DFT results

We ran r2SCAN+U on Ba16Y7CuMo8O48 (I4mm) and found that its enthalpy of formation is -3.00 eV per atom. We ran the study of a defect (r2SCAN, along one configuration coordinate) on N replacing O in orthorhombic BaSiO₃ and found that its full width at half maximum of the defect emission at 300 K is 0.76 eV and its HR factor of the defect is 15.9. We ran r2SCAN+rVV10 on MnSc₄Cr₅ReO₂₈ (No. 1) and found that its computed band gap Eg is 2.18 eV. When Ti2GeSi3 (Amm2) is calculated with r²SCAN, the bulk modulus K is 129 GPa.